Calculated properties

Sn4CaLi4Te7 (P3m1) was studied in r²SCAN+rVV10, where its ρ_calc equals 5.23 g/cm³, its energy relative to the most stable decomposition products equals 19 meV/atom and its atomization energy per atom equals 3.31 eV/atom.
Within DFT-PBEsol, GaHgMg2 (Fm-3m) is found to have a ρ_calc of 6.77 g/cm³ and an electronic DOS g(EF) of 0.38 per eV per atom.